Simulation summary

a-HfO2 (6.7 OH/nm²), reaction HfCl4 → HfCl3* + Cl* at a full inhibitor layer of butyltrihydroxysilane (bound by Si(nBu)(OH)3 + OH* → SiC4H11O3* + H2O; 4.2 per nm²), surface cell area 1.19 nm², p = 10 Pa
functional: transition-state theory on optB88-vdW//r2SCAN+rVV10
remark: not checked against measurements; a lower path may exist; from a constrained structure, not a true saddle; one patch of a glass that a learned potential made; the product can fall back, so it assumes a further step that takes 1 s; the reference layer relaxed to a lower form; the top is only an upper limit; the top may be a constrained point on the way into the layer; with estimated vibrations
log₁₀ of the net reaction rate per surface site (s⁻¹) at 150 °C, side reactions ignored: -15.2
log₁₀ of the net reaction rate per surface site (s⁻¹) at 250 °C, side reactions ignored: -14.9
log₁₀ of the net reaction rate per surface site (s⁻¹) at 350 °C, side reactions ignored: -14.7